[DD-RSH-CAM] delafossite AlCuO2 [R-3m]: calculated smallest direct gap = 5.170 eV
[TASK] Lu3O4Br [P4/mmm] (remark: doubtful): hole mass (harmonic mean over directions) = 1.180 m_e
[SCAN+rVV10] AlZnLu [Imma], on the lattice of LaZnAl (remark: doubtful: the average over energy may be far from the value at the Fermi level itself, and can even change the other way): density of states within about 0.2 eV of the Fermi level = 0.645 states/eV per atom
[GGA-PBEsol] MoWSr2O8 [I-4]: volume = 14.4 Å³ per atom
[DFT-LDA] AlCu2Ni [P4/mmm]: formation energy = -0.32 eV per atom
[r²SCAN] Ir3Mn3Mo3Si2Ge [Imm2] (remark: doubtful): formation energy = -0.39 eV per atom
[HISS] LiNa3Cs2F6 [C2]: calculated smallest direct gap = 9.178 eV
[HSE12] Mg2CdO3 [P-3m1], at 4 GPa: calculated band gap = 4.30 eV